## MnFe$_2$Si (Fm$\bar{3}$m), substitutional rhenium on the manganese site (Re$_{\mathrm{Mn}}$), 1 out of 8
DFT-r2SCAN results
density of electronic states g(E) within roughly 0.4 eV on either side of the Fermi level: 0.686 states/eV per atom
spin polarization around the Fermi energy: 87.90 %
cell spin magnetic moment: 24 μ_B
maximum atom-resolved spin moment: 2.906 μ_B